r²SCAN-D4/SMD//B3LYP-D4 run on Si-Si bond-breaking attack of NH2O⁻(aq) on the SiH(SiH3)F-SiH3 cluster model of silicon, 3 further explicit waters, etchant at 1 mol/L, associative path (remark: this method missed its lab check; in ωB97M-V/SMD it lies below a neighboring minimum, so is no barrier from that side) finished: Gibbs free energy of the fourth transition state (H transfer) relative to the separated reactants at 25 °C = 9.1 kJ/mol
rev-vdW-DF2 run on α-cristobalite SiO2(101) with 4.9 single silanols per nm², band of the Si-O stretch of OH bonded to Si (mixed with the bend of OH bonded to Si; motion of the slab's own bonds; 6 modes per cell) at the reacting site before the step O-H* + SiMe3(NMe2) → O-SiMe3* + HNMe2, 1.6 nm² cell finished: mean internuclear distance r of the bonds taking part in the stretch = 1.645 Å
HSE run on nitrogen vacancy near the HfO2/GaN(0001) interface, 6.2 Å into the GaN from interface 2, the N face, (000-1), of GaN against HfO2, at a site bonded to 4 Ga (remark: one site in one model; this method missed its lab check) finished: trap energy ET − Ev in GaN band-edge reference, vertical transition 0 → -1 = 3.84 eV, lattice relaxation energy following the vertical 0 → -1 transition = 0.75 eV, trap energy ET − Ev in GaN band-edge reference, vertical transition -1 → 0 = 2.30 eV, lattice relaxation energy following the vertical -1 → 0 transition = 0.79 eV, ΔQ (0/-1) = 3.4 amu^½ Å
DD-PBE0 on HSE06 geometries run on monoclinic HfO2 (P2_1/c), point defect Ba(Hf), charge -1, spin 1/2, about C1 symmetry, nucleus: Hf with 7 O at 2.02 to 2.32 Å, 2.12 Å from the atom with the most spin (remark: this charge is never the stable one) finished: spin density integrated over the atom's Voronoi cell = 0.002 electrons
r²SCAN+rVV10 run on one Cs atom on free-standing graphene with a divacancy whose 4 rim atoms are alternately substituted by N and O (remark: this method missed its lab check) finished: depth of the deepest binding site below the free-atom energy (positive if bound) = 2.76 eV, ETS − E_free atom for penetration through the sheet = 3.62 eV, adsorption energy at the most stable site relative to bulk Cs, negative if more stable than the bulk = -1.98 eV, energy of the penetration transition state referenced to bulk Cs = 4.39 eV, energy of the lowest-energy site referenced to the adatom on the pristine sheet = -1.01 eV, energy at the top of the pass-through path measured from the adatom state on the pristine monolayer = 5.36 eV
harmonic transition-state theory on RPBE//rev-vdW-DF2 run on reaction Ti(CH3)2Cp2* → Ti(CH3)2(Cp)* + (Cp)* on Si-terminated TiSi(210) (axes b < c < a) (remark: DFT didn't follow the whole path; the saddle is mainly another motion than the bond's breaking; the reactant is unbound in this method, so this means little) finished: decadic logarithm of the forward rate coefficient in s⁻¹ at 200 °C = -2.8, decadic logarithm of the forward rate coefficient in s⁻¹ at 300 °C = 0.0, decadic logarithm of the forward rate coefficient in s⁻¹ at 400 °C = 1.9
HSE06-D3(BJ)//r²SCAN+rVV10 with a ωB97M-V cluster correction run on (100)-oriented Si0.5Ge0.5 with a 2×1 surface whose dimer atoms each carry one H, etch step (*Si)2Si(OH)2 + H2O(g) + H2O(g) → (*Si)Si(OH)3 + *SiH + H2O(g) (H2O breaking the Si-Si back bond, with a second H2O as the proton's relay; once the site has reacted with 1 H2O), at the Si that starts bonded to O at 1.64, O at 1.65, Si at 2.36 and Si at 2.36 Å, whose 2.36 Å bond breaks, 1.22 nm² cell (remark: not checked against measurements; one random arrangement of the alloy) finished: total adsorption energy of the two co-adsorbed reactants (negative for exothermic adsorption) = -1.00 eV, energy of reaction for infinitely separated reactants and products = -0.92 eV, relative energy of the adsorbed product state (separated reactants = 0) = -1.22 eV, desorption energy of the gas-phase product = 0.30 eV
r²SCAN run on non-crystalline In–Ga–Zn oxide with [In]:[Ga]:[Zn] = 2:1:2, O atom (bonded to 1 In, 1 Ga and 1 Zn; 3.66 Å from the defect) at interstitial H (charge +1; as a hydroxyl; nearest metals Zn at 2.4 Å, Zn at 2.4 Å, In at 2.5 Å, In at 2.6 Å and Ga at 2.7 Å) (remark: not checked against measurements; a learned potential made the glass; without the cell's charged background, about 0.2 eV higher per unit of positive charge; with the core hole its sign may differ) finished: initial-state chemical shift of the O 1s binding energy from its mean in the defect-free film = 0.01 eV, O 1s binding energy shift in the initial-state approximation, relative to the same atom without the defect = 0.11 eV
HSE run on beta-Ga2O3 (C2/m), Ge(Ga)-Ca(Ga) associate, charge +1, spin 1/2, on the Ga site with 4 O at a mean 1.84 Å and the Ga site with 6 O at a mean 2.00 Å, about C1 symmetry, nucleus: Ga with 6 O at 1.93 to 2.07 Å, 2.07 Å from the atom with the most spin (remark: the isotropic part lacks core polarization) finished: ⁶⁹Ga isotropic hyperfine coupling = -44.2 MHz, b(⁶⁹Ga) (axial hf term, A∥ = a + 2b) = -0.56 MHz
DD-r²SCAN run on ordered Hf0.5Zr0.5O2 (Pc), Y(Zr)-F(O) associate, an ordered alloy, in its lowest form at each charge (remark: not checked against measurements) finished: lowest principal elastic dipole moment at charge -2 and EF = Ev (positive sign: defect expands the lattice) = 6.5 eV, elastic dipole tensor, middle principal component, q = -2, EF at VBM, positive if the defect expands the lattice = 14.8 eV, P_max(q = -2, EF = E_VBM), largest eigenvalue of the elastic dipole tensor (positive = expansion) = 22.9 eV
r²SCAN run on amorphous gallium-zinc oxide (2:1 Ga:Zn), Zn atom (bonded to 4 O at 1.89 to 2.05 Å), defect-free, quenched sample 5 (remark: such values missed their lab check; a learned potential made the glass) finished: ⁶⁷Zn quadrupole coupling C_Q (eQV_zz/h) = 22.8 MHz, quadrupole asymmetry parameter η = 0.36
r²SCAN run on TiSi2 (Cmcm), iodine hopping between interstitial positions, at rest I takes a site of Si and pushes that atom out, at the highest saddle for diffusion in three dimensions, I next to 2 Ti and 5 Si, host Si displaced off the lattice sites finished: lower local-mode energy ħω_⊥ of iodine transverse to the path (frozen host) = 22 meV, higher vibrational energy ħω of I perpendicular to the migration path (host atoms fixed) = 32 meV
r²SCAN run on wurtzite-structure GaN containing 8.33 at.% calcium and 8.33 at.% silicon relative to total cations, (0001) film at 0% biaxial strain, one quasi-random Ga40Ca4Si4N48 cell (remark: not checked against measurements) finished: c-axis longitudinal speed of sound under open-circuit conditions = 7.88 km/s
HSE run on wurtzite ZnO (P63mc), Tc on Zn's site, in its lowest form at each charge (remark: not checked against measurements) finished: lowest principal elastic dipole moment at charge +1 and EF = Ev (positive sign: defect expands the lattice) = 4.3 eV, elastic dipole tensor, middle principal component, q = +1, EF at VBM, positive if the defect expands the lattice = 10.5 eV, P_max(q = +1, EF = E_VBM), largest eigenvalue of the elastic dipole tensor (positive = expansion) = 13.7 eV
r²SCAN run on C (Fd-3m), O on C's site next to Sn on C's site, charge -1, C1 symmetry, atom: the defect's O, with 1 C and 1 Sn as neighbours finished: ωE (stiffest axis, all other atoms clamped) = 1151 1/cm, single-atom vibrational frequency along the axis of intermediate stiffness with all other atoms frozen = 754 1/cm, Einstein wavenumber along the softest principal axis (all other atoms fixed) = 433 1/cm
r²SCAN+rVV10 run on tetragonal-phase (P4mm) PbTiO3 (001) capacitor with a SrO-ended SrRuO3(001) lower electrode and an Au(001) upper electrode, shorted, 17 cation planes thick, ending in TiO2, cubic perovskite SrRuO3 and fcc Au strained to fit the film, abrupt single-domain model, polarized away from the top interface, reached by spontaneous reversal from the opposite polarity (remark: not checked against measurements; the top electrode is strained by up to 5.7%; sensitive to the k-mesh; carriers spilled into the film in r2SCAN+rVV10, so barriers and fields reflect a pinned band edge, not the interface) finished: electric flux density D at mid-thickness of the film = 61.2 μC cm⁻²